gallium(III) nitride, Na substituting for Ga, charge -1, spin 1/2, about Cs symmetry, nucleus: Ga with 4 N at 1.94 to 1.95 Å, 3.43 Å from the atom with the most spin | HSE06 (remark: the isotropic part lacks core polarization) | ⁶⁹Ga isotropic hyperfine coupling -9.65 MHz | ⁶⁹Ga anisotropic hyperfine parameter b (A∥ = a + 2b) 0.49 MHz